- TiW2RuN4 (space group P-3m1): r2SCAN meta-GGA ΔEf -0.52 eV/atom
- hexagonal HgCdRb2Sb2 (space group P-6m2, No. 187): PET-MAD-S 1.6 (machine-learned potential) ΔEf -0.49 eV/atom
- ScAgZrS4 (space group Imma): r2SCAN meta-GGA ΔEf -1.65 eV/atom
- monoclinic AlInBeSe2S2 (space group C2, No. 5): HSE06 hybrid DFT ΔEf -0.93 eV/atom
- tetragonal TiHfTe4 (space group I-4m2, No. 119): TPSS (remark: doubtful: it includes the strain energy of another functional's geometry) ΔEf -0.56 eV/atom
- tetragonal GaAuZr2 (space group I4/mmm, No. 139): PET-OMat-S (machine-learned potential) ΔEf -0.52 eV/atom
- HfSe2Cl2 (space group P-1): PET-OMAD-S+D3(BJ) (machine-learned potential) ΔEf -1.36 eV/atom
- tetragonal ZnPd5V (space group P4/mmm, No. 123): TPSS ΔEf -0.22 eV/atom
- Mo2GeSi3 (space group P4mm): r2SCAN+SOC ΔEf -0.36 eV/atom
- monoclinic Cd5MgS4TeSe (space group Cm, No. 8): mBEEF ΔEf -0.81 eV/atom
- tetragonal ZnHfMg (space group I4mm, No. 107): r2SCAN+rVV10 ΔEf -0.07 eV/atom
- tetragonal VW2HfC4 (space group I4/mmm, No. 139): r2SCAN meta-GGA ΔEf -0.31 eV/atom
- monoclinic bismuth orthotantalate (BiTaO4) (space group Cm, No. 8): MACE-MPA-0 (machine-learned potential) ΔEf -2.35 eV/atom
- tetragonal FeNaSe2 (space group I-4m2, No. 119): MACE-MPA-0 (machine-learned potential) (remark: not the ground state) ΔEf -0.44 eV/atom
- NbW2Pd3 (space group P4/mmm): PBEsol+SOC (remark: doubtful: it includes the strain energy of another functional's geometry) ΔEf -0.06 eV/atom
- orthorhombic V2HfC2 (space group Immm, No. 71): HSE06 hybrid DFT ΔEf -0.80 eV/atom
- orthorhombic VW2B4 (space group Immm, No. 71): RPA@r2SCAN ΔEf -0.50 eV/atom
- hexagonal Cd2Ba (space group P6/mmm, No. 191): GGA-PBEsol ΔEf -0.31 eV/atom
- monoclinic Sn5S2SeTe2 (space group C2/m, No. 12): WC (remark: doubtful: it includes the strain energy of another functional's geometry) ΔEf -0.41 eV/atom
- TaPt (space group P4/mmm): RPA@r2SCAN ΔEf -0.67 eV/atom
- rhombohedral SbAsP6 (space group R3, No. 146): r2SCAN meta-GGA ΔEf 0.09 eV/atom
- hexagonal InMg2 (space group P-62m, No. 189): HSE06 hybrid DFT (remark: doubtful: it includes the strain energy of another functional's geometry) ΔEf -0.12 eV/atom
- Mo2SnN (space group P63/mmc): MACE-MPA-0 (machine-learned potential) ΔEf -0.03 eV/atom
- cubic Pt7Te (space group Fm-3m, No. 225): r2SCAN meta-GGA ΔEf 0.08 eV/atom
- Sr4MgAg (space group P4/mmm): DFT-LDA ΔEf -0.12 eV/atom
- KNaAsH (space group P3m1): MACE-MPA-0 (machine-learned potential) ΔEf -0.37 eV/atom
- monoclinic In3AsS3 (space group Cm, No. 8): HSE06 hybrid DFT ΔEf -0.55 eV/atom
- monoclinic In4Se3S3 (space group Cm, No. 8): r2SCAN+D3(BJ)-ATM ΔEf -0.74 eV/atom
- trigonal Co2CaAs2 (space group P-3m1, No. 164): rev-vdW-DF2 (remark: doubtful: it includes the strain energy of another functional's geometry) ΔEf -0.54 eV/atom
- La3AlS (space group Pm-3m): MACE-MPA-0 (machine-learned potential) ΔEf -0.78 eV/atom
- tetragonal SnAu2Sc (space group P4/mmm, No. 123): SCAN ΔEf -0.64 eV/atom
- cubic Cr7Ge (space group Pm-3, No. 200): BEEF-vdW ΔEf 0.04 eV/atom